DFT results

Task: estimate the r²SCAN result for the recoil ejection of SiBr from the surface of initially clean Si(100)-p(2×2) (asymmetric dimers) with 3.4 HBr/nm² added (recoil group: whole SiBr, direction: outward normal, Si-Si bonds to surface: 3, depth of group's Si below highest atom: 2.07 Å, cell: 1.18 nm², temperature: 0 K).
Answer: pre-kick average length of its Si-Si surface bonds 2.37 angstrom, Si-Br bond length within the group before the kick 2.24 angstrom and sum of Bader charges over the group's atoms prior to recoil -0.15 e